First-principles data

Crystal & Case & Functional & Minimum non-bonding F···F separation, adsorbate to surface [Å] & Largest Si-F bond length change, adsorbed minus free molecule [Å] \\
\hline
SiF4 adsorbed on fluorinated α-Al2O3(0001), with 15.3 bridging F per nm² & coverage 0.73 per nm², intact & r2SCAN+rVV10 & 2.91 & 0.001 \\